{"compound": "cesium holmium telluride (CsHo₃Te₅)", "space_group": "Pnma", "method": "r2SCAN+rVV10 shifted to the HSE06 gap", "real part of the refractive index for E ∥ a at 589 nm": 3.18, "RI at 589 nm (along b)": 3.19, "refractive index n in the crystallographic c direction at λ = 589 nm": 3.08}
{"compound": "Tutton salt Tl₂Ni(SO₄)₂·6H₂O", "method": "r2SCAN+U shifted to the HSE06 gap", "principal refractive index at 589 nm (52° from a)": 1.66, "RI at 589 nm (along b)": 1.66, "n (λ = 589 nm, E at 35° to c)": 1.67, "experiment": "refractive index 1.6024 (Tutton's salt, at 589 nm, least principal value)"}
{"compound": "C₂₃H₂₄Cl₂CoN₅O₂P", "space_group": "P1", "method": "r2SCAN+rVV10 shifted to the HSE06 gap", "n (λ = 589 nm, E at 29° to c)": 1.69, "refractive index n at 17° from [010] (λ = 589 nm)": 1.75, "principal refractive index at 589 nm (27° from a)": 1.80}
{"compound": "Cs2CeAcSe4", "space_group": "P2/m", "method": "r2SCAN+rVV10 shifted to the HSE06 gap", "index of refraction at 589 nm for light polarized perpendicular to the ab-plane": 2.05, "RI at 589 nm (along b)": 2.13, "real part of the refractive index for E ∥ a at 589 nm": 2.13}
{"compound": "Sr4NpN5", "space_group": "I4", "method": "r2SCAN shifted to the HSE06 gap + spin-orbit coupling", "n⊥c (λ = 589 nm)": 2.67, "refractive index n in the crystallographic c direction at λ = 589 nm": 2.58}
{"compound": "hafnium vanadium bromide (HfVBr₆)", "space_group": "P3̄1m", "method": "r2SCAN+U+rVV10 shifted to the HSE06 gap", "n⊥c (λ = 589 nm)": 2.02, "refractive index n in the crystallographic c direction at λ = 589 nm": 2.33}
{"compound": "calcium phosphide (Ca₅P₄)", "space_group": "Cmce", "method": "r2SCAN shifted to the HSE06 gap", "real part of the refractive index for E ∥ a at 589 nm": 3.16, "RI at 589 nm (along b)": 3.11, "refractive index n in the crystallographic c direction at λ = 589 nm": 3.22}
{"compound": "Bi₂CuO₆Sb", "space_group": "P2₁/c", "method": "r2SCAN shifted to the HSE06 gap + spin-orbit coupling", "RI at 589 nm (along b)": 2.51, "n (λ = 589 nm, E at 47° to c)": 2.53, "principal refractive index at 589 nm (11° from a)": 2.70}